Calculated properties

Formula	Symmetry	Theory	Result
NiAl2S4	R-3m, rhombohedral	r²SCAN+rVV10 shifted to the HSE06 gap	refractive index at 589 nm (across c) 2.60; refractive index at 589 nm (along c) 2.52
C15H26Br2N2Zn	P1, triclinic	r²SCAN+rVV10	electrons per atom (filled shells, N 2p) 3.5; band centre from the valence band top (filled shells, N 2p) -4.70 eV; electrons per atom (filled shells, H 1s) 0.7; band centre from the valence band top (filled shells, H 1s) -4.81 eV; electrons per atom (filled shells, Zn 3d) 10; band centre from the valence band top (filled shells, Zn 3d) -5.16 eV
Rh10GeAs4	R-3m	r²SCAN	electrons per atom (filled shells, Rh 4d) 8.3; band centre from the Fermi level (filled shells, Rh 4d) -2.51 eV; electrons per atom (filled shells, Ge 4s) 1.3; band centre from the Fermi level (filled shells, Ge 4s) -9.57 eV; electrons per atom (filled shells, Ge 4p) 2.7; band centre from the Fermi level (filled shells, Ge 4p) -4.03 eV
BaCuTeO6	P312, trigonal	r²SCAN	electron density of states mass 7.4 m_e; effective density of conduction states at 300 K 5e+20 per cm³; distance to the next conduction band of its spin 0.35 eV; hole mass 7.1 m_e; hole density of states mass 5.3 m_e; effective density of valence states at 300 K 3.1e+20 per cm³